Simulation summary

KAg2SbS4 (I-42m); r2SCAN; formation energy: -0.49 eV/atom
fergusonite LuNbO4 (C2/c); r2SCAN+rVV10; formation energy: -3.49 eV/atom
Ba2MgAsP (Cmc21); r2SCAN; formation energy: -1.24 eV/atom
Zn3BeO4 (I-42m); r2SCAN+rVV10; formation energy: -1.97 eV/atom
BaMg10Al2 (Fmmm); r2SCAN; formation energy: -0.07 eV/atom
BaAl4 (I4/mmm); r2SCAN; formation energy: -0.28 eV/atom [experiment: formation enthalpy -28 kcal/mol (298 K)]
LaMn2PN (Cmcm); r2SCAN; formation energy: -1.10 eV/atom
HoCo2Si2 (I4/mmm); r2SCAN; formation energy: -0.77 eV/atom
Fe15Pt40In (P1); r2SCAN; formation energy: -0.24 eV/atom
YZrGa3 (Cmmm); r2SCAN; formation energy: -0.60 eV/atom
Bi3SbTe6 (P2_1/m); r2SCAN; formation energy: -0.20 eV/atom
Tm7ScTa8C16 (P-1); r2SCAN; formation energy: -0.75 eV/atom